With r2SCAN meta-GGA, we obtain for the (010) surface of V5Cu in Cmmm (18.0 Å film) a N(E) within ~0.2 eV of E_F of 1.353 states/eV per atom.
With HSE06 hybrid DFT, we obtain for the (001) surface of Fe2Pd6Au in Fmmm (slab thickness = 11.7 Å) (remark: doubtful: the cells may be in different spin or electronic states, so their differences needn't come from the stated change) a N(E) within ~0.2 eV of E_F of 0.247 states/eV per atom, a spin polarization P close to the Fermi level of -19.31 % and a largest atomic spin magnetic moment of 3.889 μ_B.
Calculations on the (11-20) surface of Ti2GaC in R3m (9.1 Å film) with optB88-vdW yield a N(E) within ~0.2 eV of E_F of 0.741 states/eV per atom.
With r2SCAN meta-GGA, we obtain for the (100) surface of ZrCuSi2 in P4/nmm (slab thickness = 3.7 Å) a N(E) within ~0.2 eV of E_F of 0.627 states/eV per atom.
Calculations on the (110) surface of FeRh5Pt4 in P4/mmm (7.7 Å film) with DFT (PBEsol) (remark: not the ground state) yield a N(E) within ~0.2 eV of E_F of 1.571 states/eV per atom, a spin polarization P close to the Fermi level of 2.69 % and a largest atomic spin magnetic moment of 2.973 μ_B.
With r2SCAN meta-GGA, we obtain for the (111) surface of YbTl3 in Pm-3m (8.2 Å film) a N(E) within ~0.2 eV of E_F of 0.660 states/eV per atom.
Calculations on a film with its surfaces parallel to the (010) planes of Ba3SnCl2 (slab thickness of about 10 Å, indexed in the ordered cell, Ba atoms nearest the surface replaced with Pb) with DFT (PBEsol) yield a N(E) within ~0.2 eV of E_F of 0.305 states/eV per atom.
Calculations on the (001) surface of LaO in I-43m (slab thickness = 11.1 Å) with HSEsol yield a N(E) within ~0.2 eV of E_F of 0.389 states/eV per atom.
With r2SCAN+SOC, we obtain for the (100) surface of GdRuSi in P4/nmm (slab thickness = 4.2 Å) a N(E) within ~0.2 eV of E_F of 0.911 states/eV per atom, a largest atomic spin magnetic moment of 6.874 μ_B and a largest magnitude of the atomic orbital moment μ_L of 0.006 μ_B.
Calculations on the (111) surface of Pd6Ag2B in Fm-3m (slab thickness = 4.6 Å) with r2SCAN meta-GGA (remark: doubtful) yield a N(E) within ~0.2 eV of E_F of 0.469 states/eV per atom.
Calculations on the (001) surface of LaIrAl2 in Cmcm (slab thickness = 7.3 Å) with DFT (PBEsol) yield a N(E) within ~0.2 eV of E_F of 0.695 states/eV per atom.
With TASK, we obtain for the (0001) surface of NbNi3 in P63/mmc (6.4 Å film) a N(E) within ~0.2 eV of E_F of 0.705 states/eV per atom.
With BLYP, we obtain for SrIr2Si2 in I4/mmm a N(E) within ~0.2 eV of E_F of 0.263 states/eV per atom.
Calculations on TiTa2Ru5Al2 in P4/mmm with DFT (PBEsol) yield a N(E) within ~0.2 eV of E_F of 0.359 states/eV per atom.
With r2SCAN meta-GGA, we obtain for the (001) surface of VMo in P4/nmm (12.2 Å film) (remark: doubtful: the cells may differ in a second way, such as a distortion that only some of them made, so their differences needn't come from the stated change) a N(E) within ~0.2 eV of E_F of 1.240 states/eV per atom.
With DFT (PBEsol), we obtain for the (100) surface of CaCuPtGe2 in I-4m2 (slab thickness = 6.3 Å) (remark: doubtful) a N(E) within ~0.2 eV of E_F of 0.628 states/eV per atom.
With DFT (PBEsol), we obtain for the (110) surface of RuB in I4_1md (slab thickness = 6.0 Å) a N(E) within ~0.2 eV of E_F of 0.774 states/eV per atom.
With r2SCAN meta-GGA, we obtain for the (110) surface of VWMoRu in F-43m (10.8 Å film) a N(E) within ~0.2 eV of E_F of 0.815 states/eV per atom.
With DFT-LDA, we obtain for the (100) surface of AgCu2Al2 in P4/mbm (3.6 Å film) a N(E) within ~0.2 eV of E_F of 0.313 states/eV per atom.
With DFT (PBEsol), we obtain for the (110) surface of inverse Heusler Fe2CoSi (slab thickness = 7.8 Å) (remark: doubtful) a N(E) within ~0.2 eV of E_F of 0.774 states/eV per atom and a spin polarization P close to the Fermi level of -24.39 %.
Calculations on GdGa2 in P6/mmm with r2SCAN meta-GGA yield a N(E) within ~0.2 eV of E_F of 0.353 states/eV per atom, a ⟨v_F⟩ of 6.487 10⁵ m/s, a spin polarization P close to the Fermi level of -6.69 % and a largest atomic spin magnetic moment of 7.206 μ_B.
Calculations on the (010) surface of TiAlV2C4 in C2/m (slab thickness = 7.4 Å) with DFT-LDA yield a N(E) within ~0.2 eV of E_F of 0.416 states/eV per atom.
Calculations on the (0001) surface of Nb3W in R-3m (slab thickness = 5.6 Å) with HISS (remark: doubtful) yield a N(E) within ~0.2 eV of E_F of 0.723 states/eV per atom.
Calculations on the (010) surface of SrPd2Al in Pmmn (slab thickness = 13.7 Å) with vdW-DF (remark: doubtful) yield a N(E) within ~0.2 eV of E_F of 0.376 states/eV per atom.
With HSE06 hybrid DFT, we obtain for the (110) surface of TaNbVW in F-43m (slab thickness = 11.2 Å) a N(E) within ~0.2 eV of E_F of 0.907 states/eV per atom.
With SG4, we obtain for the (001) surface of CuIn4 in P4/nbm (5.8 Å film) a N(E) within ~0.2 eV of E_F of 0.453 states/eV per atom.
Calculations on the (100) surface of Ta5Mo4 in I4/mmm (slab thickness = 4.8 Å) with DFT (PBEsol) yield a N(E) within ~0.2 eV of E_F of 1.495 states/eV per atom.
Calculations on the (110) surface of Ni2AgAl3 in P4/mmm (10.2 Å film) with r2SCAN meta-GGA (remark: doubtful) yield a N(E) within ~0.2 eV of E_F of 0.403 states/eV per atom.
Calculations on the (100) surface of MgAg3ZnGa in P2_1/m (slab thickness = 22.2 Å) with r2SCAN+SOC yield a N(E) within ~0.2 eV of E_F of 0.287 states/eV per atom.
With DFT (PBEsol), we obtain for the (010) surface of Rh4NiZn in C2/m (slab thickness = 15.7 Å) a N(E) within ~0.2 eV of E_F of 1.584 states/eV per atom.
Calculations on Sc3CoIn2 in P4/mmm with r2SCAN+rVV10 yield a N(E) within ~0.2 eV of E_F of 0.301 states/eV per atom, a spin polarization P close to the Fermi level of 10.96 % and a largest atomic spin magnetic moment of 1.588 μ_B.
Calculations on Ta3NbC in C2/m with r2SCAN meta-GGA yield a N(E) within ~0.2 eV of E_F of 0.611 states/eV per atom.